Computed values

Q: What does r²SCAN ΔSCF on r²SCAN+rVV10 geometries give for a C atom (in C10H29N4Ta; bonded to 3 H and C; one of 3 alike) of reacted Ta(NtBu)(NMe2)3 (turned into C10H29N4Ta (with H2 from the slab, on O)) on α-cristobalite SiO2(101) with 4.9 single silanols per nm² (coverage 0.61 per nm²) (remark: its lab check passed, but had no case like this; other products may be lower)?
A: The C 1s core-electron binding energy (CEBE) from the adsorbate-free substrate's vacuum level on a scale anchored to one measured line is 290.41 eV.